Simulation summary

Q: What does optB86b-vdW give for ordered Hf0.5Zr1.5TaN3 (P-6m2)?
A: The average DOS within approximately ±0.4 eV of the Fermi level is 0.364 states/eV per atom.

Task: estimate the MS0 result for LaRh2Si2N (I4/mmm).
Answer: average DOS within approximately ±0.2 eV of the Fermi level 0.318 states/eV per atom

Q: What does r²SCAN give for Ga3AsBi2 (P3m1) (on the lattice of Ga3AsSb2)?
A: The mean nearest-neighbour distance is 2.542 Å and the average nearest-neighbor distance at the 4-coordinate Bi site is 2.641 Å.

Task: estimate the PET-MAD-S 1.6+D3(BJ) (machine-learned potential) result for ordered BeHg0.5Zn0.5S2 (R3m).
Answer: E_f -0.87 eV atom⁻¹

Task: estimate the r²SCAN result for V4Ni (C2/m).
Answer: E_f -0.06 eV atom⁻¹

Task: estimate the r2SCAN+SOC result for Nb6C3N2 (C2/m).
Answer: calculated VBM–CBM gap 0.00 eV

Q: What does PET-MAD-S 1.6 (machine-learned potential) give for Sr2CdSb2 (Cmc2_1)?
A: The atomic volume is 33.8 Å^3/atom.

Q: What does MACE-MPA-0 (machine-learned potential) give for Ag2LaCu (F-43m) (remark: without LO-TO splitting)?
A: The highest optical phonon frequency at Γ is 121 cm^-1.

Q: What does GGA-PBEsol give for LaIrAl5 (P4/mmm) (remark: without LO-TO splitting)?
A: The highest optical phonon frequency at Γ is 366 cm^-1.

Task: estimate the mBEEF result for ordered SnSe1.75S0.25 (R3m).
Answer: E_f -0.33 eV atom⁻¹

Task: estimate the PBEsol+SOC result for LaCo2Ga2B (P4/mmm).
Answer: calculated VBM–CBM gap 0.00 eV

Task: estimate the GGA-PBEsol result for ordered Zr0.5Ti0.5N (Pmma).
Answer: calculated VBM–CBM gap 0.00 eV